DFT results

When the (100) surface of AcTe3 (P21/m) is calculated with r²SCAN+rVV10, the work function Φ is 4.86 eV.